Simulation summary

crystal & space group & case & theory & remark & result \\
\hline
Mn$_5$B$_6$ & No. 65 & spin polarization neglected & hybrid DFT (HSE06) & - & calculated E$_g$ 0.00 eV \\
Hf$_2$SnS$_5$Se & No. 156 & - & N12-SX & - & onset of the high-absorption region (α ≥ 10/μm) 2.728 eV; spectral reflectance at 589 nm 26.07 %; real refractive index (589 nm) 3.087; extinction coefficient κ (λ = 589 nm) 0.000; real refractive index (193 nm) 2.831; extinction coefficient κ (λ = 193 nm) 1.829 \\
Ca2GaTe4 & P21/m & on the lattice of Ba2GaTe4 & DFT (PBEsol) & - & electronic density of states near the Fermi level (within about 0.4 eV) 0.102 states/eV per atom \\
BaVAs2O8 & C2/m & +0.5% biaxial strain in the (001) plane & CHGNet 0.3.0 (machine-learned potential) & - & E$_{strain}$ 0.196 meV per atom; average in-plane stress (σ$_{xx}$ + σ$_{yy}$)/2 (tensile > 0) 0.425 GPa \\
TlIn$_4$I$_5$ & No. 166 & - & DFT (r2SCAN) & - & average volume per atom 42.7 Å3/atom \\
Pb$_3$Nb$_2$O$_8$ & No. 166 & - & mBJ & - & hole eff. mass (directional harmonic avg.) 1.141 m₀ \\
Pb$_2$Cd$_3$SnS$_6$ & No. 156 & - & DFT (PBEsol) & - & formation enthalpy -0.52 eV atom⁻¹ \\
SrCu$_2$GeSb$_2$ & No. 164 & cell parameters taken from SrCu$_2$SnSb$_2$ & DFT (r2SCAN) & - & electronic density of states near the Fermi level (within about 0.2 eV) 0.153 states/eV per atom; G$_H$ 17.06 GPa; E$_{Hill}$ 45.29 GPa; single-crystal elastic constant C11 88.77 GPa; single-crystal elastic constant C12 51.52 GPa; single-crystal elastic constant C13 25.84 GPa \\
InGa$_3$N$_3$Sb & No. 8 & -2.4% equibiaxial strain in (001) & DFT (r2SCAN) & doubtful & E$_{strain}$ 6.079 meV per atom \\
CdNi4Ga3 & R-3m & - & r²SCAN-L & doubtful: it includes the strain energy of another functional's geometry & formation enthalpy -0.24 eV atom⁻¹ \\
Ag4Au5Cu & P2/m & - & HSEsol & - & average volume per atom 16.4 Å3/atom \\
LaPd2SbAs & P4/nmm & - & hybrid DFT (HSE06) & - & electronic density of states near the Fermi level (within about 0.2 eV) 0.253 states/eV per atom \\